Simulation summary

Within rev-vdW-DF2, PbO in #31 (+0.75% biaxial strain in the (010) plane) is found to have a distance from O to its farthest first-shell neighbor of 2.398 Å and an out-of-plane strain normal to (010) of -0.445 %.